| formula | space group | system | functional | remark | result |
|---|---|---|---|---|---|
| calcium manganese oxide (Ca2MnO3) | Immm | +2.4% uniaxial strain along [010] | rigid-ion Morse (force field) | - | E_strain 4.945 meV per atom; longitudinal stress in uniaxial tension (+) or compression (−) 4.916 GPa |
| CoFe intermetallic | Cmme | +1.12% shear strain between [010] and [100] | EAM (force field) | - | E_strain 0.572 meV per atom; τ_shear 1.440 GPa |
| β-cristobalite silica | I-42d | +2.25% shear strain between [100] and [001] | CHGNet 0.3.0 (machine-learned potential) | - | E_strain 0.472 meV per atom; τ_shear 0.336 GPa |
| In6N4PAs | P3m1 | -1% biaxial strain in the (0001) plane | r²SCAN | doubtful | E_strain 2.397 meV per atom |
| Nb7Ni intermetallic | R-3m | +1% uniaxial strain along [11-20] | GFN1-xTB (tight binding) | - | E_strain 0.578 meV per atom; longitudinal stress in uniaxial tension (+) or compression (−) 0.794 GPa |
| SC16 gallium arsenide | Pa-3 | -4.5% uniaxial strain along [111], other dimensions held | CAM-B3LYP | - | E_strain 22.63 meV per atom; longitudinal stress in uniaxial tension (+) or compression (−) -7.798 GPa |
| In2Al4As5Bi | P3m1 | -1.5% biaxial strain in the (0001) plane | r²SCAN | - | E_strain 5.402 meV per atom; mean in-plane normal stress in the tension-positive convention -2.244 GPa |
| ordered W0.25Mo0.75Se2 | P-6m2 | -2% biaxial strain in the (0001) plane | MACE-MPA-0+D3(BJ) (machine-learned potential) | - | E_strain 11.45 meV per atom; mean in-plane normal stress in the tension-positive convention -4.689 GPa |
| Ca2CuF8 | C2/m | +3% biaxial strain in the (010) plane | SevenNet-l3i5 (machine-learned potential) | - | E_strain 10.10 meV per atom; mean in-plane normal stress in the tension-positive convention 3.744 GPa |
| TiRh7 intermetallic | Fm-3m | -1% biaxial strain in the (110) plane | GFN1-xTB (tight binding) | - | E_strain 3.106 meV per atom; mean in-plane normal stress in the tension-positive convention -3.837 GPa |
| lanthanum tin lead oxide (La4SnPbO10) | P2/m | +4.5% uniaxial strain along [010] | PET-OMat-S (machine-learned potential) | - | E_strain 17.34 meV per atom; longitudinal stress in uniaxial tension (+) or compression (−) 8.732 GPa |
| C6H6N4O2 | P-1 | -2% biaxial strain in the (100) plane | SevenNet-0+D3(BJ) (machine-learned potential) | - | E_strain 0.907 meV per atom; mean in-plane normal stress in the tension-positive convention -0.823 GPa |
| Ti5Co6Cu | Immm | +3% uniaxial strain along [001] | MACE-MPA-0 (machine-learned potential) | - | E_strain 5.067 meV per atom; longitudinal stress in uniaxial tension (+) or compression (−) 4.395 GPa |
| Te2SeSO8 | Cm | +1% uniaxial strain along [010] | GGA-PBEsol | - | E_strain 0.912 meV per atom; longitudinal stress in uniaxial tension (+) or compression (−) 2.212 GPa |
| SrCu2GeS4 | P3221 | +4.5% uniaxial strain along [11-20], other dimensions held | GGA-PBEsol | - | E_strain 11.53 meV per atom; longitudinal stress in uniaxial tension (+) or compression (−) 4.313 GPa |
| ordered CsSrP0.5As0.5 | P4mm | -0.75% biaxial strain in the (001) plane | rMS-RPBEl | - | E_strain 0.490 meV per atom; mean in-plane normal stress in the tension-positive convention -0.236 GPa |
| 2H-germanium | - | +3% shear strain between [0001] and [1-100] | DFT-LDA | - | E_strain 2.478 meV per atom; τ_shear 1.187 GPa |
| AgIn3As2Te2 | P-4m2 | +0.75% shear strain between [001] and [100] | GGA-PBEsol | - | E_strain 0.125 meV per atom; τ_shear 0.184 GPa |
| RbYIn2Br6 | R3 | -1.6% biaxial strain in the (10-10) plane | r²SCAN | - | E_strain 0.226 meV per atom; mean in-plane normal stress in the tension-positive convention -0.049 GPa |
| NbCoCu4 intermetallic | F-43m | +3% biaxial strain in the (001) plane, other dimensions held | GGA-PBEsol | - | E_strain 28.37 meV per atom; mean in-plane normal stress in the tension-positive convention 11.57 GPa |
| tin dioxide (SnO2) | Fd-3m | -3.6% uniaxial strain along [110] | GGA-PBEsol | - | E_strain 9.298 meV per atom; longitudinal stress in uniaxial tension (+) or compression (−) -5.468 GPa |
| NiAs-type scandium monotelluride | P63/mmc | -2.4% uniaxial strain along [11-20] | MACE-MPA-0 (machine-learned potential) | - | E_strain 2.621 meV per atom; longitudinal stress in uniaxial tension (+) or compression (−) -1.388 GPa |
| ordered Sn0.6Ge0.1Si0.3 | R3m | +3% biaxial strain in the (0001) plane, other dimensions held | GGA-PBEsol | - | E_strain 17.22 meV per atom; mean in-plane normal stress in the tension-positive convention 3.160 GPa |
| tungsten aluminum oxide (WAlO4) | Cmmm | -0.75% uniaxial strain along [010] | PET-OMAD-S (machine-learned potential) | - | E_strain 0.717 meV per atom; longitudinal stress in uniaxial tension (+) or compression (−) -2.575 GPa |